{"formula": "diamond cubic silicon", "case": "substitutional Pt (Pt_Si), charge +1, spin 1/2, about C3v symmetry, nucleus: Si with 3 Si at 2.35 to 2.36 Å and 1 Pt at 2.37 Å, with the most spin", "xc": "PBEsol on HSE06 geometries", "remark": "the isotropic part lacks core polarization", "Fermi-contact hyperfine coupling a for silicon-29 [MHz]": -50.0, "b(²⁹Si) (A∥ = a + 2b) [MHz]": -22.0}